Simulation summary

Task: estimate the r2SCAN+SOC result for orthorhombic Mg2InHf3Ir6 (Immm) (remark: doubtful: it includes the strain energy of another functional's geometry).
Answer: enthalpy of mixing ΔH_mix from the Fm-3m end members MgHfIr2 and InHfIr2 19.90 meV per atom